Compound & Space group & Method & V/N [A^3/atom] \\
\hline
HgK3F6 & P21/c & r²SCAN & 18 \\